First-principles data

crystal; space group; system; functional; largest lasting moment of a d shell in the paramagnet [μB]; largest instantaneous moment of a d shell [μB]; mass enhancement of the quasiparticles
Ge2NbO6Ru; R3; -; PBEsol+DMFT; 0.240; 1.355; 1.178
AuIn2Ti; P4/mmm; -1.2% strain applied along the [001] axis; PBEsol+DMFT; 0.255; 1.712; 1.231